{"formula": "wurtzite GaN", "sg": "P63mc", "case": "Mn on Ga's site next to P on N's site, charge +2, spin 1, about C3v symmetry, nucleus: N with 1 Mn at 1.80 Å and 3 Ga at 2.02 to 2.04 Å, 1.8 Å from the atom with the most spin, mean of 3 alike", "xc": "r2SCAN on HSE06 geometries", "¹⁴N quadrupole coupling constant e²qQ/h [MHz]": 0.52, "∫(ρ↑ − ρ↓) dV over the atom's Voronoi cell [electrons]": -0.030}
{"formula": "BN", "sg": "F-43m", "case": "Si on B's site next to a vacancy of B, charge +1, spin 3/2, about Cs symmetry, nucleus: N with 3 B at 1.52 to 1.53 Å, 2.85 Å from the atom with the most spin, mean of 2 alike", "xc": "r2SCAN on HSE06 geometries", "¹⁴N quadrupole coupling constant e²qQ/h [MHz]": 2.62, "∫(ρ↑ − ρ↓) dV over the atom's Voronoi cell [electrons]": 0.664}
{"formula": "HfO2", "sg": "Pca21", "case": "N on O's site next to N on O's site, charge +3, spin 1/2, on the O site with 3 Hf at a mean 2.10 Å and the O site with 4 Hf at a mean 2.18 Å, about C1 symmetry, nucleus: N with 1 N at 1.17 Å and 2 Hf at 2.21 to 2.24 Å, part of the defect, 1.17 Å from the atom with the most spin", "xc": "r2SCAN on HSE06 geometries", "remark": "the electron may be partly the host's own", "¹⁴N quadrupole coupling constant e²qQ/h [MHz]": 4.49, "∫(ρ↑ − ρ↓) dV over the atom's Voronoi cell [electrons]": 0.306}
{"formula": "beta-Si3N4", "sg": "P63/m", "case": "Ir on Si's site, charge 0, spin 1/2, about Cs symmetry, nucleus: N with 3 Si at 1.72 Å, 4.41 Å from the atom with the most spin", "xc": "r2SCAN on HSE06 geometries", "¹⁴N quadrupole coupling constant e²qQ/h [MHz]": -2.15, "∫(ρ↑ − ρ↓) dV over the atom's Voronoi cell [electrons]": 0.017}
{"formula": "baddeleyite (ZrO2)", "case": "nearest-neighbor N_O–N_O pair, charge +3, spin 1/2, on the O site with 3 Zr at a mean 2.09 Å and the O site with 3 Zr at a mean 2.09 Å, about C1 symmetry, nucleus: N with 1 N at 1.18 Å and 3 Zr at 2.36 to 2.86 Å, part of the defect and with the most spin, mean of 2 alike", "xc": "r2SCAN on HSE06 geometries", "¹⁴N quadrupole coupling constant e²qQ/h [MHz]": 3.95, "∫(ρ↑ − ρ↓) dV over the atom's Voronoi cell [electrons]": 0.379}
{"formula": "wurtzite AlN", "sg": "P63mc", "case": "Mg on Al's site next to Zn on Al's site, charge +1, spin 3/2, about C1 symmetry, nucleus: N with 3 Al at 1.89 to 1.92 Å and 1 Zn at 2.07 Å, 6.12 Å from the atom with the most spin", "xc": "r2SCAN on HSE06 geometries", "remark": "the ground state is unsure", "¹⁴N quadrupole coupling constant e²qQ/h [MHz]": 3.93, "∫(ρ↑ − ρ↓) dV over the atom's Voronoi cell [electrons]": 0.431}
{"formula": "HfZrO4", "sg": "Pc", "case": "N on O's site next to W on Hf's site, polar orthorhombic phase, Hf and Zr in alternate (001) planes, charge -1, spin 1, on the O site with 2 Hf and 2 Zr at a mean 2.19 Å, about C1 symmetry, nucleus: N with 1 W at 2.05 Å, 2 Zr at 2.09 to 2.18 Å and 1 Hf at 2.19 Å, part of the defect, 2.05 Å from the atom with the most spin", "xc": "r2SCAN on HSE06 geometries", "¹⁴N quadrupole coupling constant e²qQ/h [MHz]": 1.22, "∫(ρ↑ − ρ↓) dV over the atom's Voronoi cell [electrons]": 0.072}
{"formula": "Ge", "case": "nearest-neighbor Al_Ge–N_Ge pair, at the measured lattice, charge -1, spin 1/2, about Cs symmetry, nucleus: N with 1 Al at 1.90 Å and 2 Ge at 1.94 to 1.95 Å, part of the defect, 2.87 Å from the atom with the most spin", "xc": "r2SCAN on HSE06 geometries", "remark": "this charge is never the stable one; the sign means little, as η is near 1", "¹⁴N quadrupole coupling constant e²qQ/h [MHz]": -2.56}